{"compound": "SrLaCuS3", "space_group": "Pnma", "method": "r2SCAN meta-GGA", "elastic tensor component C44 [GPa]": 40.4, "elastic tensor component C55 [GPa]": 43.6, "elastic tensor component C66 [GPa]": 32.9}